First-principles data

Calculations on BaSrHfTiO6 (Pmmm, no. 47) (ε_biax = +1% in the (100) plane) with r²SCAN yield an atomic volume of 13.5 A^3/atom.
With LDA, we obtain for Ni2InAs (Pmn2_1, no. 31) a DOS within ~0.2 eV of EF of 0.319 states/eV per atom.
With r²SCAN, we obtain for CdHgSSe (Pmm2, no. 25) (ε_biax = +1.2% in the (001) plane) a unit cell dimension a of 4.326 Å, a b of 4.331 Å, a c-axis length of 5.903 Å, a ρ of 6.366 g/cm³, a mean nearest-neighbour (NN) spacing of 2.594 Å and a shortest bond length from S to its first coordination sphere of 2.566 Å.
Calculations on Pd6GeSi2 (P-6, no. 174) (under uniaxial strain of -1.5% in the [0001] direction) with PBE yield an average transverse strain of 0.608 %.
With B3LYP, we obtain for In3As2Sb (P3m1) (remark: doubtful: the run may have ended in a false, metastable or unconverged electronic or spin state) a calculated band gap of 0.41 eV.
With PBEsol, we obtain for La2NiZnAs4 (P-4m2) (at 4 GPa) an atomic volume of 19.4 A^3/atom.
Calculations on NaYAsBr (R3m, no. 160) (ε_biax = -1% in the (0001) plane) with LDA yield an ε(0) of 14.1.
With r²SCAN, we obtain for ordered Sn0.125Si0.875 (P-43m, no. 215) (under uniaxial strain of +0.5% in the [110] direction) a lowest ω_opt(Γ) (< 0 if imaginary) of 106.6 cm-1.